Crystal & Space group & System & Theory & E$_{form}$ [eV] \\
\hline
Ta$_2$V$_2$CN$_3$ & P3m1, no. 156 & neutral hydrogen interstitial ($\mathrm{H_{i}}$), 32-atom cell, from the pure elements & r²SCAN+D3(BJ) & -0.38 \\
W3Mo & Fm-3m & neutral Mo-on-W antisite (next to 4 Mo and 4 W), 32-atom cell, Mo-rich & PET-OMat-S (machine-learned potential) & -0.01 \\